- ScPS4, sheet: r2SCAN+D3(BJ)-ATM computed maximum bandgap in the neighbourhood of the Fermi energy 2.258 eV, computed ε(lowest unoccupied) − ε(highest occupied) 2.258 eV
- tetragonal In5P2AsSb2 in I-4m2, Pb_In defect (next to 2 P and 2 Sb), 1 in 25: HSE06 computed maximum bandgap in the neighbourhood of the Fermi energy 0.276 eV, computed ε(lowest unoccupied) − ε(highest occupied) 0.000 eV
- RuPt4Pd in P4/mmm: HSE06 (remark: doubtful: the cells may be in different spin or electronic states, so their differences needn't come from the stated change) V/N 14.7 Å³ per atom
- monoclinic In6PSb5(100) in C2/m, 12.9 Å film: PBEsol workfunction 4.58 eV
- SnAt2, In substituting for Sn in a sheet, 1 in 12: r²SCAN ionization energy 5.06 eV
- tetragonal ordered Mg3In0.75Ga0.25 in P4/mmm, In_Mg^{0} defect (site 3 of 5), 32-atom cell, from the pure elements: r²SCAN defect formation energy -0.04 eV
- orthorhombic BaAsF(001) in Cmcm, 10.8 Å film: r2SCAN+SOC DOS near EF (about ±0.2 eV) 0.171 states/eV per atom
- rhombohedral CsCrSe2 in R-3m: r2SCAN+rVV10 maximum site-projected spin moment 3.160 μB
- TiTaMo2 in P4/mmm, Nb substituting for Ta, 1 in 8: r2SCAN+SOC DOS near EF (about ±0.4 eV) 1.169 states/eV per atom
- hexagonal LaPd6Si4 in P-6m2, Ga_Si defect (9-fold site), 1 in 12: HSE06 DOS near EF (about ±0.4 eV) 0.335 states/eV per atom
- monoclinic Hf4Zr3CN6 in Cm, O_N defect (site 6 of 6), 1 in 18: SevenNet-0 (machine-learned potential) substitution energy E_sub -1.12 eV
- tetragonal Ba2Sr2Zn(110) in I4/mmm, 8.7 Å film: r²SCAN E_surf 0.39 J m⁻²
- WMo2O6 in P42/mnm, (001) surface, 16.2 Å film: r²SCAN mean NN distance 1.955 Å, distance between the top and bottom atomic planes of the slab 14.86 Å, shortest interatomic distance 1.909 Å
- cubic V3Te in Pm-3n: MS-B86bl DOS near EF (about ±0.4 eV) 0.623 states/eV per atom
- tetragonal Ni2CuAl in I-4m2: HSE06 computed band gap Eg 0.00 eV
- orthorhombic In2Al3P3S3 in Pmm2: TASK mh* (harmonic average over directions) 1.295 m_0